{"compound": "Ge1 Te1", "space_group": "P212121", "system": "two-dimensional structure, 1L", "method": "rev-vdW-DF2", "computed smallest direct gap [eV]": 1.318}
{"compound": "Al1 Ga1 Se3", "space_group": "Cmc21", "system": "two-dimensional structure, 1L", "method": "HSE06+D3", "computed smallest direct gap [eV]": 3.022}